compound  space group  theory  result
O4SnV  Cmmm  HSE06  theoretical band gap 2.76 eV
CuInS4Si  I-4  r²SCAN  atomic volume 21.8 Å³ per atom